Simulation summary

With PBEsol (partly with r2SCAN force constants) + T-matrix and Boltzmann transport, we obtain for a K atom occupying a Ga lattice site in zinc-blende GaAs (charge -2, K relaxed off the site, no free-carrier scattering, 1e20 defects/cm³) (remark: the same calculation in r2SCAN missed its lab check on dopants that give free carriers; the defect's scattering is probably a little low; from a small supercell, whose images affect the defect strongly; rough, as an atom is too loosely held to be harmonic) a mean phonon relaxation rate due to defect scattering at 0.5 THz of 0.46 ns⁻¹, a mean phonon relaxation rate due to defect scattering at 1 THz of 240 ns⁻¹, a mean phonon relaxation rate due to defect scattering at 1.5 THz of 90 ns⁻¹, a mean phonon relaxation rate due to defect scattering at 2 THz of 91 ns⁻¹, a mean phonon relaxation rate due to defect scattering at 3 THz of 75 ns⁻¹ and a mean phonon relaxation rate due to defect scattering at 4 THz of 50 ns⁻¹.

With PBEsol (partly with r2SCAN force constants) + T-matrix and Boltzmann transport, we obtain for a Sr atom occupying a Si lattice site in beta-SiC (charge +2, 2 unpaired electrons, no free-carrier scattering, 1e20 defects/cm³) (remark: the same calculation in r2SCAN missed its lab check on dopants that give free carriers; the defect's scattering is probably a little low; leaves out scattering by the defect's spin or reorientation; from a small supercell, whose images affect the defect strongly) a mean phonon relaxation rate due to defect scattering at 2 THz of 140 ns⁻¹, a mean phonon relaxation rate due to defect scattering at 3 THz of 480 ns⁻¹, a mean phonon relaxation rate due to defect scattering at 4 THz of 64 ns⁻¹, a mean phonon relaxation rate due to defect scattering at 6 THz of 64 ns⁻¹, a mean phonon relaxation rate due to defect scattering at 8 THz of 150 ns⁻¹ and a mean phonon relaxation rate due to defect scattering at 12 THz of 120 ns⁻¹.

Calculations on an In substitutional in diamond (C) (charge -1, no free-carrier scattering, 1e20 defects/cm³) with HSE06 (partly with r2SCAN force constants) + T-matrix and Boltzmann transport (remark: the same calculation in r2SCAN missed its lab check on dopants that give free carriers; from a small supercell, whose images affect the defect strongly) yield a mean phonon relaxation rate due to defect scattering at 4 THz of 9.0 ns⁻¹, a mean phonon relaxation rate due to defect scattering at 6 THz of 990 ns⁻¹, a mean phonon relaxation rate due to defect scattering at 8 THz of 140 ns⁻¹, a mean phonon relaxation rate due to defect scattering at 12 THz of 62 ns⁻¹, a mean phonon relaxation rate due to defect scattering at 16 THz of 110 ns⁻¹ and a mean phonon relaxation rate due to defect scattering at 24 THz of 120 ns⁻¹.

With HSE06 (partly with r2SCAN force constants) + T-matrix and Boltzmann transport, we obtain for a Mg atom occupying a Si lattice site in β-Si3N4 (P6_3/m) (neutral, 2 unpaired electrons, 1e20 defects/cm³) (remark: the same calculation in r2SCAN missed its lab check; leaves out scattering by the defect's spin or reorientation; this method makes the pure crystal's conductivity far too high; the force constants are rough) a mean phonon relaxation rate due to defect scattering at 2 THz of 3.8 ns⁻¹, a mean phonon relaxation rate due to defect scattering at 3 THz of 42 ns⁻¹, a mean phonon relaxation rate due to defect scattering at 4 THz of 85 ns⁻¹, a mean phonon relaxation rate due to defect scattering at 6 THz of 340 ns⁻¹, a mean phonon relaxation rate due to defect scattering at 8 THz of 220 ns⁻¹ and a mean phonon relaxation rate due to defect scattering at 12 THz of 170 ns⁻¹.

Calculations on a Ta atom occupying a Ga lattice site in monoclinic Ga2O3 (octahedral Ga site, charge +2, no free-carrier scattering, 1e20 defects/cm³) with PBEsol (partly with r2SCAN force constants) + T-matrix and Boltzmann transport (remark: the same calculation in r2SCAN missed its lab check on dopants that give free carriers; the defect's scattering is probably a little low; the longest shear waves are probably too slow) yield a mean phonon relaxation rate due to defect scattering at 1 THz of 1.2 ns⁻¹.

Calculations on a Fe interstitial in c-BAs (neutral, 2 unpaired electrons, 1e20 defects/cm³) with r2SCAN + T-matrix and Boltzmann transport (remark: this method missed its lab check; leaves out scattering by the defect's spin or reorientation) yield a mean phonon relaxation rate due to defect scattering at 1.5 THz of 0.27 ns⁻¹, a mean phonon relaxation rate due to defect scattering at 2 THz of 0.97 ns⁻¹, a mean phonon relaxation rate due to defect scattering at 3 THz of 7.5 ns⁻¹, a mean phonon relaxation rate due to defect scattering at 4 THz of 53 ns⁻¹, a mean phonon relaxation rate due to defect scattering at 6 THz of 96 ns⁻¹ and a mean phonon relaxation rate due to defect scattering at 8 THz of 61 ns⁻¹.

With HSE06 (partly with r2SCAN force constants) + T-matrix and Boltzmann transport, we obtain for a N substitutional in diamond cubic Si (Fd-3m) (charge -1, N relaxed off the site, no free-carrier scattering, 1e20 defects/cm³) (remark: the same calculation in r2SCAN missed its lab check on dopants that give free carriers; from a small supercell, whose images affect the defect strongly) a mean phonon relaxation rate due to defect scattering at 1 THz of 0.41 ns⁻¹, a mean phonon relaxation rate due to defect scattering at 1.5 THz of 2.8 ns⁻¹, a mean phonon relaxation rate due to defect scattering at 2 THz of 15 ns⁻¹, a mean phonon relaxation rate due to defect scattering at 3 THz of 230 ns⁻¹, a mean phonon relaxation rate due to defect scattering at 4 THz of 87 ns⁻¹ and a mean phonon relaxation rate due to defect scattering at 6 THz of 130 ns⁻¹.

With r2SCAN + T-matrix and Boltzmann transport, we obtain for a vacancy on Zn's site in ZnInGaO4 (R3m) (ordered model, charge -2, no free-carrier scattering, 1e20 defects/cm³) (remark: this method missed its lab check on dopants that give free carriers; the defect's scattering is probably a little low; the real, disordered material conducts heat much less well; a lower structure may have been missed; this charge state may not be the stable one) a mean phonon relaxation rate due to defect scattering at 0.5 THz of 0.056 ns⁻¹, a mean phonon relaxation rate due to defect scattering at 1 THz of 0.88 ns⁻¹, a mean phonon relaxation rate due to defect scattering at 1.5 THz of 5.4 ns⁻¹, a mean phonon relaxation rate due to defect scattering at 2 THz of 22 ns⁻¹, a mean phonon relaxation rate due to defect scattering at 3 THz of 66 ns⁻¹ and a mean phonon relaxation rate due to defect scattering at 4 THz of 85 ns⁻¹.

Calculations on W on Ga's site in wurtzite GaN (P63mc) (charge +3, no free-carrier scattering, 1e20 defects/cm³) with HSE06 (partly with r2SCAN force constants) + T-matrix and Boltzmann transport (remark: the same calculation in r2SCAN missed its lab check on dopants that give free carriers; the defect's scattering is probably a little low; from a small supercell, whose images affect the defect strongly) yield a mean phonon relaxation rate due to defect scattering at 1 THz of 0.19 ns⁻¹, a mean phonon relaxation rate due to defect scattering at 1.5 THz of 1.1 ns⁻¹, a mean phonon relaxation rate due to defect scattering at 2 THz of 4.1 ns⁻¹, a mean phonon relaxation rate due to defect scattering at 3 THz of 39 ns⁻¹, a mean phonon relaxation rate due to defect scattering at 4 THz of 110 ns⁻¹ and a mean phonon relaxation rate due to defect scattering at 6 THz of 110 ns⁻¹.

With PBEsol (partly with r2SCAN force constants) + T-matrix and Boltzmann transport, we obtain for Au on In's site in zinc-blende InP (F-43m) (neutral, 2 unpaired electrons, 1e20 defects/cm³) (remark: the same calculation in r2SCAN missed its lab check; leaves out scattering by the defect's spin or reorientation; from a small supercell, whose images affect the defect strongly; sensitive to a small gap between the defect's levels) a mean phonon relaxation rate due to defect scattering at 0.5 THz of 1.4 ns⁻¹, a mean phonon relaxation rate due to defect scattering at 1 THz of 130 ns⁻¹, a mean phonon relaxation rate due to defect scattering at 1.5 THz of 84 ns⁻¹, a mean phonon relaxation rate due to defect scattering at 2 THz of 65 ns⁻¹ and a mean phonon relaxation rate due to defect scattering at 3 THz of 19 ns⁻¹.

Calculations on a Sb atom occupying an Al lattice site in α-Al2O3 (R-3c) (charge +2, no free-carrier scattering, 1e20 defects/cm³) with r2SCAN + T-matrix and Boltzmann transport (remark: this method missed its lab check on dopants that give free carriers; the defect's scattering is probably a little low) yield a mean phonon relaxation rate due to defect scattering at 2 THz of 1.3 ns⁻¹, a mean phonon relaxation rate due to defect scattering at 3 THz of 9.7 ns⁻¹, a mean phonon relaxation rate due to defect scattering at 4 THz of 64 ns⁻¹, a mean phonon relaxation rate due to defect scattering at 6 THz of 220 ns⁻¹, a mean phonon relaxation rate due to defect scattering at 8 THz of 130 ns⁻¹ and a mean phonon relaxation rate due to defect scattering at 12 THz of 160 ns⁻¹.

With r2SCAN + T-matrix and Boltzmann transport, we obtain for interstitial H in rutile SnO2 (P42/mnm) (charge +1, no free-carrier scattering, 1e20 defects/cm³) (remark: this method missed its lab check on dopants that give free carriers; the defect's scattering is probably a little low) a mean phonon relaxation rate due to defect scattering at 1.5 THz of 0.27 ns⁻¹, a mean phonon relaxation rate due to defect scattering at 2 THz of 1.0 ns⁻¹, a mean phonon relaxation rate due to defect scattering at 3 THz of 13 ns⁻¹, a mean phonon relaxation rate due to defect scattering at 4 THz of 22 ns⁻¹, a mean phonon relaxation rate due to defect scattering at 6 THz of 30 ns⁻¹ and a mean phonon relaxation rate due to defect scattering at 8 THz of 42 ns⁻¹.

Calculations on interstitial P in wurtzite AlN (P63mc) (charge -1, no free-carrier scattering, 1e20 defects/cm³) with r2SCAN + T-matrix and Boltzmann transport (remark: this method missed its lab check on dopants that give free carriers; the defect's scattering is probably a little low) yield a mean phonon relaxation rate due to defect scattering at 2 THz of 17 ns⁻¹, a mean phonon relaxation rate due to defect scattering at 3 THz of 260 ns⁻¹, a mean phonon relaxation rate due to defect scattering at 4 THz of 160 ns⁻¹, a mean phonon relaxation rate due to defect scattering at 6 THz of 180 ns⁻¹, a mean phonon relaxation rate due to defect scattering at 8 THz of 170 ns⁻¹ and a mean phonon relaxation rate due to defect scattering at 12 THz of 170 ns⁻¹.

With HSE06 (partly with r2SCAN force constants) + T-matrix and Boltzmann transport, we obtain for V_Zn in wurtzite ZnO (charge -2, no free-carrier scattering, 1e20 defects/cm³) (remark: the same calculation in r2SCAN missed its lab check on dopants that give free carriers; the defect's scattering is probably a little low; the longest shear waves are probably too slow; a lower structure may have been missed; this charge state may not be the stable one; rough, as an atom is too loosely held to be harmonic) a mean phonon relaxation rate due to defect scattering at 0.5 THz of 0.52 ns⁻¹ and a mean phonon relaxation rate due to defect scattering at 1 THz of 6.3 ns⁻¹.

Calculations on a Pt atom occupying a Mg lattice site in MgO (Fm-3m) (charge +2, no free-carrier scattering, 1e20 defects/cm³) with HSE06 (partly with r2SCAN force constants) + T-matrix and Boltzmann transport (remark: the same calculation in r2SCAN missed its lab check on dopants that give free carriers; the defect's scattering is probably a little low) yield a mean phonon relaxation rate due to defect scattering at 2 THz of 5.8 ns⁻¹, a mean phonon relaxation rate due to defect scattering at 3 THz of 51 ns⁻¹, a mean phonon relaxation rate due to defect scattering at 4 THz of 300 ns⁻¹, a mean phonon relaxation rate due to defect scattering at 6 THz of 160 ns⁻¹, a mean phonon relaxation rate due to defect scattering at 8 THz of 86 ns⁻¹ and a mean phonon relaxation rate due to defect scattering at 12 THz of 170 ns⁻¹.

Calculations on Mg on In's site in bixbyite In2O3 (Ia-3) (C2-symmetric In site, charge +1, no free-carrier scattering, 1e20 defects/cm³) with r2SCAN + T-matrix and Boltzmann transport (remark: this method missed its lab check on dopants that give free carriers; the defect's scattering is probably a little low) yield a mean phonon relaxation rate due to defect scattering at 0.5 THz of 0.057 ns⁻¹, a mean phonon relaxation rate due to defect scattering at 1 THz of 0.90 ns⁻¹, a mean phonon relaxation rate due to defect scattering at 1.5 THz of 4.8 ns⁻¹, a mean phonon relaxation rate due to defect scattering at 2 THz of 18 ns⁻¹, a mean phonon relaxation rate due to defect scattering at 3 THz of 66 ns⁻¹ and a mean phonon relaxation rate due to defect scattering at 4 THz of 81 ns⁻¹.

With HSE06 (partly with r2SCAN force constants) + T-matrix and Boltzmann transport, we obtain for a Cl atom occupying a P lattice site in zinc-blende AlP (charge +2, no free-carrier scattering, 1e20 defects/cm³) (remark: the same calculation in r2SCAN missed its lab check on dopants that give free carriers; the defect's scattering is probably a little low) a mean phonon relaxation rate due to defect scattering at 1 THz of 0.47 ns⁻¹, a mean phonon relaxation rate due to defect scattering at 1.5 THz of 3.6 ns⁻¹, a mean phonon relaxation rate due to defect scattering at 2 THz of 29 ns⁻¹, a mean phonon relaxation rate due to defect scattering at 3 THz of 46 ns⁻¹, a mean phonon relaxation rate due to defect scattering at 4 THz of 29 ns⁻¹ and a mean phonon relaxation rate due to defect scattering at 6 THz of 44 ns⁻¹.

With r2SCAN + T-matrix and Boltzmann transport, we obtain for a Si interstitial in BN (F-43m) (neutral, 1e20 defects/cm³) (remark: this method missed its lab check) a mean phonon relaxation rate due to defect scattering at 3 THz of 7.1 ns⁻¹, a mean phonon relaxation rate due to defect scattering at 4 THz of 42 ns⁻¹, a mean phonon relaxation rate due to defect scattering at 6 THz of 420 ns⁻¹, a mean phonon relaxation rate due to defect scattering at 8 THz of 130 ns⁻¹, a mean phonon relaxation rate due to defect scattering at 12 THz of 280 ns⁻¹ and a mean phonon relaxation rate due to defect scattering at 16 THz of 230 ns⁻¹.

Calculations on a Li interstitial in α-Ge (charge +1, no free-carrier scattering, 1e20 defects/cm³) with r2SCAN + T-matrix and Boltzmann transport (remark: this method missed its lab check on dopants that give free carriers) yield a mean phonon relaxation rate due to defect scattering at 0.5 THz of 0.0012 ns⁻¹, a mean phonon relaxation rate due to defect scattering at 1 THz of 0.026 ns⁻¹, a mean phonon relaxation rate due to defect scattering at 1.5 THz of 0.21 ns⁻¹, a mean phonon relaxation rate due to defect scattering at 2 THz of 3.6 ns⁻¹, a mean phonon relaxation rate due to defect scattering at 3 THz of 17 ns⁻¹ and a mean phonon relaxation rate due to defect scattering at 4 THz of 15 ns⁻¹.

With HSE06 (partly with r2SCAN force constants) + T-matrix and Boltzmann transport, we obtain for P on Ge's site in rutile GeO2 (P42/mnm) (charge +1, no free-carrier scattering, 1e20 defects/cm³) (remark: the same calculation in r2SCAN missed its lab check on dopants that give free carriers; the defect's scattering is probably a little low) a mean phonon relaxation rate due to defect scattering at 1.5 THz of 0.16 ns⁻¹, a mean phonon relaxation rate due to defect scattering at 2 THz of 0.53 ns⁻¹, a mean phonon relaxation rate due to defect scattering at 3 THz of 3.2 ns⁻¹, a mean phonon relaxation rate due to defect scattering at 4 THz of 14 ns⁻¹, a mean phonon relaxation rate due to defect scattering at 6 THz of 62 ns⁻¹ and a mean phonon relaxation rate due to defect scattering at 8 THz of 86 ns⁻¹.

With r2SCAN + T-matrix and Boltzmann transport, we obtain for an In atom occupying a Ge lattice site in zinc-blende Ge0.5Si0.5 (ordered model, charge -1, no free-carrier scattering, 1e20 defects/cm³) (remark: this method missed its lab check on dopants that give free carriers; the real, disordered material conducts heat much less well) a mean phonon relaxation rate due to defect scattering at 0.5 THz of 0.0074 ns⁻¹, a mean phonon relaxation rate due to defect scattering at 1 THz of 0.15 ns⁻¹, a mean phonon relaxation rate due to defect scattering at 1.5 THz of 1.3 ns⁻¹, a mean phonon relaxation rate due to defect scattering at 2 THz of 19 ns⁻¹, a mean phonon relaxation rate due to defect scattering at 3 THz of 73 ns⁻¹ and a mean phonon relaxation rate due to defect scattering at 4 THz of 49 ns⁻¹.

Calculations on a B atom occupying a Ga lattice site in 3C-GaP (neutral, 1e20 defects/cm³) with r2SCAN + T-matrix and Boltzmann transport (remark: this method missed its lab check) yield a mean phonon relaxation rate due to defect scattering at 0.5 THz of 0.010 ns⁻¹, a mean phonon relaxation rate due to defect scattering at 1 THz of 0.17 ns⁻¹, a mean phonon relaxation rate due to defect scattering at 1.5 THz of 1.0 ns⁻¹, a mean phonon relaxation rate due to defect scattering at 2 THz of 4.1 ns⁻¹ and a mean phonon relaxation rate due to defect scattering at 3 THz of 33 ns⁻¹.